DFT results

Calculations on a neutral V_O center (site 1 of 8) in ordered Mg0.625Zn0.375O (P3m1) (48-atom supercell, elemental reference states) with DFT-r2SCAN yield a formation enthalpy of 4.7 eV.
Calculations on a neutral V_As center (site 4 of 4) in Ga6PAs4Sb (Cm) (36-atom supercell, elemental reference states) with DFT-HSE06 (remark: doubtful: it includes the strain energy of another functional's geometry) yield a formation enthalpy of 3.4 eV.
Calculations on a neutral O vacancy (site 1 of 4) in Ba2Ti5O9 (P4/mmm) (32-atom cell, from the pure elements) with DFT-HSE06 (remark: doubtful: it includes the strain energy of another functional's geometry) yield a formation enthalpy of 6.9 eV.
With DFT-PBEsol, we obtain for a neutral Sb vacancy (next to 10 Ti) in Ti10PdSb5 (C2) (32-atom cell, from the pure elements) a formation enthalpy of 4.3 eV.